DFT results

V2O5 [P21/c] by sX-LDA -> computed E<sub>gap</sub> 3.53 eV [lab value: V2O5 (Pmmn): band gap 2.3 eV]
B<sub>7</sub>N<sub>4</sub>P<sub>3</sub> [Cm] by HISS (remark: doubtful: the k-points may have missed a band edge, or a crossing of bands) -> computed E<sub>gap</sub> 1.64 eV
Sc3Ga4Ge2 [P-62m], (10-10) surface, 5.9 Å film by HSE12 -> computed E<sub>gap</sub> 0.00 eV
SnCa<sub>2</sub>O<sub>4</sub> [Pbam], (100) facet, 14.3 Å film by HSE12s -> computed E<sub>gap</sub> 3.26 eV [lab value: bulk SnCa2O4 (Pbam): band gap 5.05 eV]
Ga<sub>2</sub>ZnSeTe<sub>3</sub> [P1] by HSE06 -> computed E<sub>gap</sub> 1.83 eV
NbRh5 [Cmmm], (100) surface, 3.8 Å film by HSE06 -> computed E<sub>gap</sub> 0.00 eV
hexagonal GeO<sub>2</sub> by r2SCAN+D3(BJ) -> computed E<sub>gap</sub> 4.23 eV [lab value: band gap 6.6 eV (hexagonal, quartz type)]
Al<sub>8</sub>Ru [I4/mmm], (001) facet, 7.8 Å film by r2SCAN -> computed E<sub>gap</sub> 0.00 eV
CoIr<sub>2</sub>Ge<sub>4</sub> [C2/m], (110) facet, 9.8 Å film by LDA -> computed E<sub>gap</sub> 0.00 eV
SbS<sub>2</sub> [C2/m], 2D sheet, 4 layers by r2SCAN+D3(BJ) -> computed E<sub>gap</sub> 1.20 eV
ZnNaCsS<sub>2</sub>, slab model of the (001) surface, about 8 Å thick (on the ordered crystal's own axes), with Se for the outermost S by HSE06 -> computed E<sub>gap</sub> 2.89 eV
Ag<sub>2</sub>LaCa<sub>2</sub>Ge<sub>2</sub>, slab model of the (11-20) surface, about 11 Å thick (on the ordered crystal's own axes), with Au for the outermost Ag by HSE06 -> computed E<sub>gap</sub> 0.00 eV
Ga<sub>4</sub>InPAs<sub>4</sub> [Imm2] by sX-LDA -> computed E<sub>gap</sub> 0.93 eV
AlIrO<sub>4</sub> [Cmmm], (100) facet, 6.2 Å film by PBEsol -> computed E<sub>gap</sub> 0.00 eV
Na<sub>10</sub>AsPO<sub>8</sub>Te<sub>2</sub> [P-4m2] by TASK -> computed E<sub>gap</sub> 5.12 eV
La<sub>2</sub>OS<sub>2</sub>, slab model of the (010) surface, about 8 Å thick (on the ordered crystal's own axes), with Te for the outermost S by HSE06 -> computed E<sub>gap</sub> 1.34 eV